Computed values

Crystal & Space group & System & Method & Computed band gap [eV] & experimental value \\
\hline
In$_6$P$_3$As$_2$Sb & P$\bar{4}$m2 & - & HISS & 0.88 & - \\
AlK$_2$H$_5$ & P4/mmm & - & GW (G₀W₀@r2SCAN) & 4.82 & - \\
CaCu4Zn2 & I4/mmm & on the lattice of CaAg4Zn2 & r2SCAN+SOC & 0.00 & - \\
HfZnO$_3$ & R$\bar{3}$ & - & HSE06 & 5.75 & - \\
InCl$_2$I & C2/m & - & r2SCAN+D3(BJ) & 2.90 & - \\
Sr$_2$AgLi$_2$NaS$_4$ & Cm & - & HISS+SOC & 3.86 & - \\
zinc blende AlAs & - & -0.5% (111) biaxial strain & LDA & 1.36 & unstrained AlAs (F-43m): band gap = 2.16 eV (298 K) \\
GeCSi$_6$ & Pm & - & r²SCAN & 0.00 & - \\